First-principles data

Calculations on orthorhombic NbO2F in P2_12_12_1 with r²SCAN shifted to the HSE06 gap yield a RI (long-wavelength limit) of 2.08, an ion-clamped dielectric constant of 4.31, a real part of the complex refractive index at 589 nm of 2.14, a double refraction at long wavelengths of 0.072, a double refraction for 589 nm light of 0.082 and an Abbe number Vd of 22.
Calculations on CaCeAs2 in R-3m with r²SCAN+rVV10 shifted to the HSE06 gap yield a RI (long-wavelength limit) of 3.51, an ion-clamped dielectric constant of 12.3, a real part of the complex refractive index at 589 nm of 4.75, a double refraction at long wavelengths of 0.323, a double refraction for 589 nm light of 0.474 and a direct-transition absorption onset at α = 1 × 10⁴ cm⁻¹ of 1.61 eV.